Simulation summary

[HSE06 hybrid DFT] Ca3Am2Sb3O14 (space group C2/m): calculated bandgap = 0.31 eV
[r2SCAN meta-GGA] tetragonal Ir₂LaB₂C (space group #139): EFG tensor eigenvalue V_zz for Ir = 36.4 ×10²¹ V/m², quadrupole asymmetry parameter for iridium = 0.00
[r2SCAN meta-GGA] Y2Mg2In (space group Cmmm): Curie–Weiss θ = 343 K
[r2SCAN+rVV10] triclinic SnAu₂BaSe₃S (space group #1): rms vibrational amplitude of barium along a single axis at T = 298 K = 0.155 angstrom, rms vibrational amplitude of gold along a single axis at T = 298 K = 0.143 angstrom, rms vibrational amplitude of tin along a single axis at T = 298 K = 0.124 angstrom, rms vibrational amplitude of selenium along a single axis at T = 298 K = 0.136 angstrom, rms vibrational amplitude of sulfur along a single axis at T = 298 K = 0.138 angstrom
[r2SCAN with HSE06 band edges] Sm2Ti2O5S2 (space group I4/mmm), Ti on Sm's site (remark: further charges may be stable; 4f levels left out): trap depth E_c − E_t (1+/0) = 0.36 eV
[r2SCAN+rVV10] orthorhombic CdAg₂GeTe₂Se₂ (space group #42): rms vibrational amplitude of silver along a single axis at T = 298 K = 0.220 angstrom, rms vibrational amplitude of cadmium along a single axis at T = 298 K = 0.169 angstrom, rms vibrational amplitude of germanium along a single axis at T = 298 K = 0.119 angstrom, rms vibrational amplitude of tellurium along a single axis at T = 298 K = 0.159 angstrom, rms vibrational amplitude of selenium along a single axis at T = 298 K = 0.147 angstrom
[r2SCAN meta-GGA] monoclinic TiSc₅N₆ (space group #12), neutral V_Ti center, Ti-rich (remark: ends as Sc on Ti's site beside a vacancy of Sc): change in total magnetic moment = 0.0 μ_B
[r2SCAN+rVV10 shifted to the HSE06 gap] triclinic AsN₂H₆ (space group #2): n(0) = 3.09
[r2SCAN + spin-orbit coupling] orthorhombic Ni₂Cr (space group #63): MCA constant = 0.20 MJ/m³, E_MCA = 0.041 meV per magnetic atom
[r2SCAN+rVV10] triclinic AuNa₂SbCl₆ (space group #1): EFG tensor eigenvalue V_zz for Au = -36.4 ×10²¹ V/m², quadrupole asymmetry parameter for gold = 0.29, magnitude of C_Q(Au) = 481 MHz, frequency of the uppermost Au NQR line = 244 MHz
[r2SCAN + spin-orbit coupling] 2H-MoS2 (space group P63/mmc) (remark: The undoped crystal's own electrons and holes change the coefficient by 10 μV/K or more up to 10¹⁸ per cm³ at 900 K, and the second set's often at heavier doping and lower temperature too. Those values hang on the gap, and on giving electrons and holes the same relaxation time. r2SCAN usually makes a gap too narrow. HSE06 gives these bands a gap of 1.46 eV): undoped Seebeck coefficient at 600 K = -94 μV/K
[HSE06 hybrid DFT] hexagonal GaN, Ge_Ga center (remark: further charges may be stable): trap level E_t − E_v (1+/0) = 3.17 eV [measured: GaN (P63mc): defect level below the conduction band 0.03 eV (for Ge, donor, Ga site, optical studies)]
[r2SCAN + spin-orbit coupling] tetragonal CoScGe (space group #129): MCA constant = 0.11 MJ/m³, E_MCA = 0.034 meV per magnetic atom
[r2SCAN+rVV10] hcp Dy: lattice constant a = 3.578 angstrom, length of lattice vector c = 5.709 angstrom [measured: a = 3.591, c = 5.65 Å (hcp (α), 297 K)]
[r2SCAN+rVV10] rhombohedral AuK₈I₄Br₃ (space group #166): EFG tensor eigenvalue V_zz for Au = -2.36 ×10²¹ V/m², quadrupole asymmetry parameter for gold = 0.00, magnitude of C_Q(Au) = 31.2 MHz, frequency of the uppermost Au NQR line = 15.6 MHz
[DD-RSH-CAM] tetragonal Bi₃Ca₅F (space group #140), F_Bi center, 8h position, fractional coordinates 0.34, 0.84, 0 (remark: further charges may be stable): trap level E_t − E_v (2+/0) = 0.26 eV, trap depth E_c − E_t (2+/0) = 0.15 eV